{"formula": "aurivilliusite (Hg2OI)", "xc": "r2SCAN+rVV10", "magnitude of e²qQ/h at the I site [MHz]": 240, "highest NQR transition frequency for I [MHz]": 67.9}
{"formula": "Sr2PtRuO6", "sg": "C2/m, No. 12", "xc": "r²SCAN", "formation enthalpy [eV/atom]": -1.9}